Calculated properties

Hf₂GaAs₃ [P-4m2, no. 115] | r2SCAN meta-GGA | mass per unit volume: 9.749 g/cm3 | mean nearest-neighbour distance: 2.695 angstrom | unit cell dimension a: 3.669 angstrom | c lattice constant: 8.241 angstrom | Ga-site bond length averaged over the 8 nearest neighbours: 2.747 angstrom
ordered Sn₀.₅Ge₀.₅S₂ [P2₁, no. 4] | HSE06 hybrid DFT | mass per unit volume: 3.173 g/cm3 | mean nearest-neighbour distance: 2.249 angstrom | unit cell dimension a: 5.999 angstrom | length of lattice vector b: 10.31 angstrom | c lattice constant: 6.185 angstrom | lattice angle β of the conventional cell: 119.0 deg
Ba₂Ni₃Ga [Pmm2, no. 25] | DFT (PBEsol) | mass per unit volume: 6.425 g/cm3 | mean nearest-neighbour distance: 2.633 angstrom | unit cell dimension a: 4.052 angstrom | length of lattice vector b: 4.652 angstrom | c lattice constant: 7.137 angstrom | Ni-site bond length averaged over the 3 nearest neighbours: 2.346 angstrom
TaWMo₄ [C2/m, no. 12] | r2SCAN meta-GGA | mass per unit volume: 12.93 g/cm3 | mean nearest-neighbour distance: 2.730 angstrom | mean bond length at the Ta site for 8-fold coordination: 2.771 angstrom
LiGaSTe [I2₁2₁2₁, no. 24] | r2SCAN meta-GGA | mass per unit volume: 4.006 g/cm3 | mean nearest-neighbour distance: 2.435 angstrom | unit cell dimension a: 5.826 angstrom | length of lattice vector b: 6.138 angstrom | c lattice constant: 10.96 angstrom | Li-site bond length averaged over the 4 nearest neighbours: 2.620 angstrom
InN [F-43m], +1.6% biaxial strain in the (001) plane | r2SCAN meta-GGA | mass per unit volume: 6.765 g/cm3 | mean nearest-neighbour distance: 2.174 angstrom | smallest first-neighbour distance of nitrogen: 2.174 angstrom | distance from N to its farthest first-shell neighbor: 2.174 angstrom | strain perpendicular to the (001) plane: -2.229 %; vs expt.: unstrained InN (cubic, F-43m): density 6.97 g/cm³ (X-ray)
Ag₆Au₂TeSe₃ [R3, no. 146] | r2SCAN meta-GGA | mass per unit volume: 8.414 g/cm3 | mean nearest-neighbour distance: 2.643 angstrom | unit cell dimension a: 7.473 angstrom | c lattice constant: 17.21 angstrom | mean bond length at the Se site for 7-fold coordination: 2.791 angstrom | mean bond length at the Te site for 7-fold coordination: 2.866 angstrom
SrZn₂Cl₄F₂ [C2/m, no. 12] | r2SCAN meta-GGA | mass per unit volume: 3.420 g/cm3 | mean nearest-neighbour distance: 2.318 angstrom | unit cell dimension a: 11.50 angstrom | length of lattice vector b: 4.076 angstrom | c lattice constant: 8.871 angstrom | lattice angle β of the conventional cell: 111.6 deg
VWC [P31m, no. 157] | r2SCAN meta-GGA | mass per unit volume: 11.76 g/cm3 | mean nearest-neighbour distance: 2.047 angstrom | unit cell dimension a: 5.103 angstrom | c lattice constant: 4.636 angstrom | V-site bond length averaged over the 3 nearest neighbours: 2.021 angstrom
CuNi₂Sn [P4/mmm, no. 123] | r2SCAN meta-GGA | mass per unit volume: 9.609 g/cm3 | mean nearest-neighbour distance: 2.617 angstrom | mean bond length at the Ni site for 12-fold coordination: 2.637 angstrom | mean bond length at the Cu site for 12-fold coordination: 2.637 angstrom
BaCa3Sn8 [R32] | r2SCAN meta-GGA | mass per unit volume: 4.993 g/cm3 | mean nearest-neighbour distance: 3.009 angstrom | unit cell dimension a: 10.68 angstrom | c lattice constant: 12.19 angstrom | Sn-site bond length averaged over the 3 nearest neighbours: 2.843 angstrom
Ti₄RhAu [P4/mmm, no. 123] | r2SCAN meta-GGA | mass per unit volume: 8.433 g/cm3 | mean nearest-neighbour distance: 2.743 angstrom | unit cell dimension a: 3.041 angstrom | c lattice constant: 10.46 angstrom | Au-site bond length averaged over the 12 nearest neighbours: 2.906 angstrom
Ni₅Ge [P-1, no. 2] | DFT (PBEsol) | mass per unit volume: 9.432 g/cm3 | mean nearest-neighbour distance: 2.444 angstrom | mean bond length at the Ge site for 12-fold coordination: 2.483 angstrom
Sn2HfSiO8 [C2/m] | r2SCAN meta-GGA | mass per unit volume: 7.197 g/cm3 | mean nearest-neighbour distance: 1.902 angstrom | unit cell dimension a: 9.122 angstrom | length of lattice vector b: 6.186 angstrom | c lattice constant: 4.678 angstrom | lattice angle β of the conventional cell: 90.51 deg
ordered Hg₀.₈Cd₀.₂Te [I-4m2, no. 119] | r2SCAN meta-GGA | mass per unit volume: 7.254 g/cm3 | mean nearest-neighbour distance: 2.846 angstrom | unit cell dimension a: 4.664 angstrom | c lattice constant: 32.69 angstrom | Hg-site bond length averaged over the 4 nearest neighbours: 2.849 angstrom
HfCuSn [F-43m, no. 216] | r2SCAN meta-GGA | mass per unit volume: 10.24 g/cm3 | mean nearest-neighbour distance: 2.668 angstrom | unit cell dimension a: 6.162 angstrom | Cu-site bond length averaged over the 8 nearest neighbours: 2.668 angstrom
RhAl₇ [P4/mmm, no. 123] | r2SCAN meta-GGA | mass per unit volume: 4.010 g/cm3 | mean nearest-neighbour distance: 2.726 angstrom | unit cell dimension a: 3.919 angstrom | c lattice constant: 7.867 angstrom | Rh-site bond length averaged over the 12 nearest neighbours: 2.731 angstrom
KAgF₂ [P6₃/mmc, no. 194] | r2SCAN meta-GGA | mass per unit volume: 4.681 g/cm3 | mean nearest-neighbour distance: 2.524 angstrom | unit cell dimension a: 3.521 angstrom | c lattice constant: 12.22 angstrom | K-site bond length averaged over the 6 nearest neighbours: 2.583 angstrom
CTe₂ [Ibam, no. 72] | r2SCAN+D3(BJ) | mass per unit volume: 4.298 g/cm3 | mean nearest-neighbour distance: 1.906 angstrom | unit cell dimension a: 6.511 angstrom | length of lattice vector b: 8.644 angstrom | c lattice constant: 7.338 angstrom | first-shell ⟨d⟩ at the Te site: 1.906 angstrom
NbCu₂Ag [P4/mmm, no. 123] | r2SCAN meta-GGA | mass per unit volume: 9.298 g/cm3 | mean nearest-neighbour distance: 2.731 angstrom | unit cell dimension a: 2.739 angstrom | c lattice constant: 7.802 angstrom | Cu-site bond length averaged over the 12 nearest neighbours: 2.746 angstrom
Mg₃CdZn₄Te₈ [P3m1, no. 156] | r2SCAN meta-GGA | mass per unit volume: 4.866 g/cm3 | mean nearest-neighbour distance: 2.695 angstrom | unit cell dimension a: 4.444 angstrom | c lattice constant: 29.29 angstrom | Te-site bond length averaged over the 4 nearest neighbours: 2.731 angstrom
TiVO₄ [Pnc2, no. 30] | r2SCAN meta-GGA | mass per unit volume: 4.544 g/cm3 | mean nearest-neighbour distance: 1.866 angstrom | unit cell dimension a: 4.833 angstrom | length of lattice vector b: 4.499 angstrom | c lattice constant: 5.474 angstrom | mean bond length at the Ti site for 7-fold coordination: 2.123 angstrom
BeTe [F-43m, no. 216], -1.5% uniaxial strain along [110] | r2SCAN meta-GGA | mass per unit volume: 5.044 g/cm3 | mean nearest-neighbour distance: 2.438 angstrom | smallest first-neighbour distance of beryllium: 2.438 angstrom | distance from Be to its farthest first-shell neighbor: 2.451 angstrom | strain averaged over the two transverse directions: 0.296 %; vs expt.: unstrained BeTe (F-43m): density 5.09 g/cm³
Ba₃Y [Pmm2, no. 25] | DFT (PBEsol) | mass per unit volume: 4.452 g/cm3 | mean nearest-neighbour distance: 3.950 angstrom | unit cell dimension a: 3.980 angstrom | length of lattice vector b: 6.552 angstrom | c lattice constant: 7.165 angstrom | Y-site bond length averaged over the 12 nearest neighbours: 4.029 angstrom